r2SCAN meta-GGA gives the (001) TaMoO4 surface in #60 (remark: on (001), next to Mo, O and Ta) a barrier to splitting adsorbed H2 in r2SCAN of 0.60 eV, a barrier to splitting gaseous H2 in r2SCAN of 0.22 eV and a transition-state energy for splitting H2 in r2SCAN of 0.22 eV.
r2SCAN meta-GGA predicts that the (31-2) Ni5Zn3GaAs surface in #8 (remark: on the first side of (31−2), next to Ni) has a barrier to splitting adsorbed H2 in r2SCAN of 0.06 eV and an energy of H2's fragments side by side in r2SCAN of -0.93 eV.
r2SCAN meta-GGA gives the (110) surface of Ta5Sb4 in I4/m (remark: on (110), next to Ta) a barrier to splitting adsorbed H2 in r2SCAN of 0.40 eV, a transition-state energy for splitting H2 in r2SCAN of -0.02 eV and an energy of H2's fragments side by side in r2SCAN of -0.03 eV.
r2SCAN meta-GGA gives the (111) Sc6Al2N surface in #225 (remark: on (111), next to Sc) a barrier to splitting adsorbed H2 in r2SCAN of 0.02 eV and a transition-state energy for splitting H2 in r2SCAN of -0.15 eV.
r2SCAN meta-GGA gives the (010) surface of TbSnGe in Cmcm (remark: on the Tb side of (010), next to Ge and Tb) a barrier to splitting adsorbed H2 in r2SCAN of 0.72 eV, a barrier to splitting gaseous H2 in r2SCAN of 0.56 eV, an energy of H2's fragments side by side in r2SCAN of 0.52 eV and a transition-state energy for splitting H2 in r2SCAN of 0.56 eV.
r2SCAN meta-GGA predicts that the (101) BaLaSiO3N surface in #62 (remark: on (101), next to Ba and La) has a barrier to splitting adsorbed H2 in r2SCAN of 0.03 eV and a transition-state energy for splitting H2 in r2SCAN of -0.08 eV.
r2SCAN meta-GGA gives the (11-20) RhPd4In4Ga surface in #160 (remark: on (11−20), next to Rh) a barrier to splitting adsorbed H2 in r2SCAN of 0.05 eV and a transition-state energy for splitting H2 in r2SCAN of -0.03 eV.
r2SCAN meta-GGA gives the (010) MgBe2S3 surface in #9 (remark: on (010), next to Be and S) a barrier to splitting adsorbed H2 in r2SCAN of 1.48 eV, a barrier to splitting gaseous H2 in r2SCAN of 1.31 eV, an energy of H2's fragments side by side in r2SCAN of 1.09 eV and a transition-state energy for splitting H2 in r2SCAN of 1.31 eV.